Simulation summary

When a Si atom (in C4H12NSi; bonded to N and 2 C, and to O of the surface) of the adsorbed product of the step O-H* + SiMe2(NMe2)2 → O-SiMe2(NMe2)* + HNMe2 on hydroxylated (0001) surface of α-Al<sub>2</sub>O<sub>3</sub> with a bridging OH density of 15.3 nm⁻² (areal coverage of 0.73 per square nanometer) is calculated with HSE06 ΔSCF on r2SCAN+rVV10 geometries (remark: not checked against measurements; the product may have lower forms), the Si 2p3/2 core-level shift relative to Si bonded to 2 N and 2 C in gas-phase SiMe2(NMe2)2 is -0.56 eV. When a Si atom (bonded to 3 H, and to 3 Ru of the surface) of intact adsorbed SiH3 on Ru(0001)-(2×2) with 0.25 ML of O in hcp sites (areal coverage of 0.99 per square nanometer) is calculated with RPBE ΔSCF on r2SCAN+rVV10 geometries (remark: not checked against measurements; at best metastable, as a reacted form is lower), the XPS chemical shift of Si 2p3/2 vs. Si bonded to 4 H in SiH<sub>4</sub>(g) (adsorbate-free surface work function added) is -2.61 eV. We ran HSE06 ΔSCF on r2SCAN+rVV10 geometries on a Si atom (in C4H11NSi; bonded to 2 H and N, and to N of the surface) of the adsorbed product of the step N-SiH2(NEt2)* + H → N-SiH2(NEtCHMe)* + H2 (earlier: SiH2(NEt2)2 binds at N-H and loses NEt2 as HNEt2) on β-Si<sub>3</sub>N<sub>4</sub>(0001) surface with 6.0 NH<sub>2</sub> and 6.0 NH groups per nm² (areal coverage of 0.67 per square nanometer) (remark: not checked against measurements; the product may have lower forms) and found that its core-level Si 2p3/2 binding-energy shift (relative to Si bonded to 2 H and 2 N in gaseous SiH2(NEt2)2) is -0.98 eV. We ran PBEsol ΔSCF on r2SCAN+rVV10 geometries on a Si atom (in C3H9Si; bonded to 3 C, and to O of the surface) of reacted SiMe3Cl (split into C3H9Si (on O) and Cl (on Hf)) on bare monoclinic HfO2(001) (coverage 0.95 per nm²) (remark: not checked against measurements; the surface is metastable, as it has a lower form; other products may be lower) and found that its Si 2p3/2 binding energy shift relative to Si bonded to 3 C and one Cl in gas-phase SiMe3Cl is -0.75 eV.